HSE gives HfO2 (polar orthorhombic Pca2₁) doped with Ba on 9.38% of the cation sublattice and charge-balanced by vacancies on 4.69% of O sites (zero external stress, random alloy modelled by one Hf29Ba3O61 SQS) (remark: not checked against measurements; a more distorted form of the stress-free polar phase is lower) a calculated VBM–CBM gap (counting any defect levels) of 5.12 eV.